Computed values

## Ga3AlPAs3 (space group P3m1)
r²SCAN+D4 results
mean atomic volume: 21.9 Å³/atom

## monoclinic hafnium triselenide (space group P21/m)
r²SCAN+rVV10 results
mean atomic volume: 23.6 Å³/atom

## orthorhombic Tl2PdClBr3 (space group Amm2)
DFT (PBEsol) results
mean atomic volume: 32.0 Å³/atom

## monoclinic ordered Mo0.5W1.5Sb3 (space group Cm)
SOGGA results
mean atomic volume: 20.5 Å³/atom

## monoclinic ordered Cd0.25Zn0.75S0.75Se0.25 (space group Cm)
DFT (r2SCAN) results
mean atomic volume: 21.7 Å³/atom

## rhombohedral Sc4RhInGa2 (space group R-3m)
DFT (PBEsol) results
mean atomic volume: 18.6 Å³/atom

## cubic Sr2ScCuO6 (space group Fm-3m)
LDA+U results
mean atomic volume: 11.5 Å³/atom

## Li2PbS2Se (space group Cmc21)
hybrid DFT (HSE06) results
mean atomic volume: 24.2 Å³/atom